{"formula": "KHgSb", "sg": "P6_3/mmc", "case": "neutral vacancy on the Hg sublattice (V_{Hg}), 24 atoms/cell", "xc": "PBEsol", "average displacement of first-nearest-neighbor atoms away from the defect site [Å]": -0.107, "largest atomic shift in the host crystal [Å]": 0.107}
{"formula": "MoN", "sg": "I4/mmm", "case": "(101) face, 5.5 Å thick", "xc": "PBE", "workfunction [eV]": 4.47, "lab value": "MoN (phase not stated): work function = 5.33 eV (capacitor top electrode material)"}
{"formula": "Al2PAs", "sg": "R3m", "case": "Cd-on-Al substitution (Cd_{Al}) (next to 3 As and 1 P), 1-in-14 replacement", "xc": "PET-MAD-S 1.6 (machine-learned potential)", "substitutional energy [eV]": 1.56}
{"formula": "AlIn3P4", "sg": "P-43m", "xc": "PBE", "mixing energy relative to InP and AlP in the F-43m structure [meV/atom]": 10.74}
{"formula": "MgCdSnGeO6", "sg": "R3", "xc": "PBEsol", "second-order elastic constant C33 [GPa]": 262.1, "second-order elastic constant C44 [GPa]": 83.88, "Γ-point frequency of the computational cell's topmost phonon branch [cm^-1]": 692.1, "mixing energy relative to Cd2SnGeO6 and Mg2SnGeO6 in the R3 structure [meV/atom]": 9.077, "ν (Hill average)": 0.289, "polycrystalline longitudinal sound velocity [km s⁻¹]": 6.772}
{"formula": "InAlBN3", "sg": "Cm", "case": "neutral B-on-Al antisite (site 2 of 2), 36-atom cell", "xc": "PBE+D3(BJ)", "computed largest spacing between adjacent energy levels near the Fermi level [eV]": 0.821, "computed HOMO-LUMO energy gap ΔEHL [eV]": 0.821}
{"formula": "Y2ScAlO6", "sg": "R-3", "xc": "MACE-MPA-0 (machine-learned potential)", "second-order elastic constant C44 [GPa]": 58.97, "ν (Hill average)": 0.277, "polycrystalline longitudinal sound velocity [km s⁻¹]": 7.036, "vt (polycrystal) [km s⁻¹]": 3.908, "θD from the mean sound velocity [K]": 571.0}
{"formula": "cubic ZnSe", "case": "(110) face, 8.0 Å thick", "xc": "PBE", "computed Eg (direct) [eV]": 2.001, "lab value": "bulk ZnSe (F-43m): band gap = 2.58 eV (298 K, direct)"}
{"formula": "layered LiNbO2", "case": "(11-20) face, 4.3 Å thick", "xc": "PBEsol", "surface energy [J m-2]": 2.39}
{"formula": "hexagonal H4NF", "case": "(10-10) face, 7.5 Å thick", "xc": "LDA", "conduction band minimum below the vacuum level [eV]": 1.30}
{"formula": "Ga2AlAsSb2", "sg": "Imm2", "case": "(100) face, 4.3 Å thick", "xc": "HSE06@PBE", "ionization potential (IP) [eV]": 5.26}
{"formula": "GeSi2", "sg": "P3m1", "case": "neutral Si-on-Ge antisite defect (Si_{Ge}) (site 2 of 4), 48-atom supercell, Ge-rich conditions", "xc": "r2SCAN", "remark": "doubtful: it includes the strain energy of another functional's geometry", "ΔEf [eV]": -0.07}
{"formula": "In5Ga3P3Sb5", "sg": "Pm", "xc": "r2SCAN", "average distance d_avg from Ga to the 4 nearest atoms [Å]": 2.590}
{"formula": "Co2Cu", "sg": "I4/mmm", "case": "(100) face, 3.8 Å thick", "xc": "PBE", "net spin moment [Bohr magnetons per atom]": 1.25}
{"formula": "tetragonal SrTiO3", "sg": "I4/mcm", "case": "(100) surface, 8.2 Å film", "xc": "PBE", "remark": "doubtful: the cells may differ in a second way, such as a distortion that only some of them made, so their differences needn't come from the stated change", "conduction band minimum below the vacuum level [eV]": 3.67, "lab value": "SrTiO3 (Pm-3m): electron affinity = 3.9 eV"}
{"formula": "hcp Mn", "sg": "P6_3/mmc", "case": "(0001) face, 4.0 Å thick", "xc": "PBE", "remark": "doubtful", "workfunction [eV]": 4.86, "lab value": "Mn (bcc): work function = 4.1 eV"}